With optB88-vdW, we obtain for a 2D slab of Mg₂CaCl₆ [C2/m, monoclinic] (layer count 1) an EA of 2.89 eV.